S<sub>2</sub>Se<sub>4</sub>Sn<sub>2</sub>Zr, sheet by HSE06 (remark: doubtful) -> ionization potential (IP) 6.6 eV
Co4PtNi [Pmm2], (110) surface, 6.2 Å film by GGA-PBEsol -> work function Φ 5.3 eV
Nb<sub>4</sub>SSe<sub>7</sub> [P3m1] by r2SCAN-L -> electronic density of states near the Fermi level (within about 0.4 eV) 0.564 states/eV per atom
Ni<sub>3</sub>Zn<sub>2</sub>Zr [P-3m1], (10-10) face, 7.2 Å slab by HSE06 -> electronic density of states near the Fermi level (within about 0.2 eV) 0.359 states/eV per atom
CrRhTi<sub>2</sub> [P4/mmm], (110) face, 4.2 Å slab by vdW-DF3-opt2 -> surface formation energy 2.5 J/m²
OY<sub>4</sub> [Pm-3m], neutral Y vacancy (12-fold site), 35 atoms per supercell by GGA-PBEsol -> electronic density of states near the Fermi level (within about 0.4 eV) 1.067 states/eV per atom
Au<sub>6</sub>Bi<sub>2</sub>Ge [P-3m1], (0001) face, 11.6 Å slab by LDA -> electronic density of states near the Fermi level (within about 0.2 eV) 0.384 states/eV per atom
Li<sub>5</sub>Ni<sub>7</sub> [Pmm2] by GGA-PBEsol -> magnetic moment per atom 0.2 Bohr magnetons per atom
CsGaP [Immm], neutral Cs vacancy, 30 atoms per supercell by r²SCAN -> average outward breathing displacement of the defect's nearest neighbours -0.015 Å, maximum displacement of a host atom from its unrelaxed position 0.376 Å
La2NiTiO6 [R-3], (11-20) surface, 11.1 Å film by HSE06 (remark: not the ground state) -> electron affinity χ 2.4 eV
kagome KSb<sub>5</sub>V<sub>3</sub>, In on the Sb site (3-fold site), site fraction 1/15 by GGA-PBEsol -> substitutional energy 0.5 eV
AuCu<sub>3</sub>Pd [C2/c], (001) face, 8.7 Å slab by EAM (force field) -> surface formation energy 1.4 J/m²
CoGeMn [P6<sub>3</sub>/mmc], Mg on the Co site, site fraction 1/12 by SevenNet-0 (machine-learned potential) -> substitutional energy 0.9 eV
F<sub>8</sub>Ge<sub>2</sub>Zr [C2/m] by HSE06 -> theoretical E<sub>g</sub>^dir 5.777 eV
AgCuIn2Se4 [I-42m], (100) surface, 5.9 Å film by r2SCAN+D3(BJ) -> surface formation energy 0.9 J/m²
MoNbP₃Ta [#8] by AM05 (remark: doubtful: it includes the strain energy of another functional's geometry) -> ΔH<sub>f</sub> -0.9 eV per atom